Simulation summary

Na2LiRh3O6 (space group C2/m) by DFT (PBEsol) -> calculated energy gap 1.24 eV
ZrTiO4 (space group P21), (001) surface, 10.3 Å film by DFT (PBEsol) -> valence band maximum below the vacuum level 4.35 eV